First-principles data

formula & symmetry & system & method & remark & result \\
\hline
ZnNbF6 & Fm-3m & -1.5% biaxial strain in the (001) plane & DFT-PBEsol & doubtful: the average over energy may be far from the value at the Fermi level itself, and can even change the other way & density of electronic states g(E) within roughly 0.2 eV on either side of the Fermi level 1.800 states/eV per atom \\
Hf$_{2}$FePtSb$_{2}$ & I-42d & +1.2% biaxial strain parallel to (001) & DFT-PBEsol & - & ΔE vs. the undeformed cell 4.832 meV/atom; mean in-plane stress (negative in compression) 3.253 GPa \\
BaScB$_{2}$O$_{6}$ & R-3 & - & DFT-r2SCAN & - & mean atomic volume 13 Å³/atom \\
2H-YCuO2 & P63/mmc & -4.5% biaxial strain in the (0001) plane, other dimensions held & mBJ & - & strong-absorption edge at α = 10 × 10⁴ cm⁻¹ 3.027 eV; reflectivity at 589 nm 15.54 %; optical constant n at 589 nm 2.301; optical constant k at λ = 589 nm 0.000; optical constant n at 193 nm 1.712; optical constant k at λ = 193 nm 0.327 \\